First-principles data

With DFT (PBE), we obtain for the (001) surface of karrooite (MgTi2O5) (space group Cmcm) (10.1 Å film) an E_vac − E_VBM of 6.11 eV.